Calculated properties

formula & case & functional & remark & adsorbate deformation energy [eV] & adsorbate-surface interaction energy relative to the deformed fragments [eV] \\
\hline
(C5H5)Hf[N(CH3)2]3 adsorbed on a bare Rh(111) slab & undissociated, 1.01 molecules/nm² & r²SCAN+rVV10 & partly dissociated, with a bond stretched by over 18% & 4.88 & -9.55 \\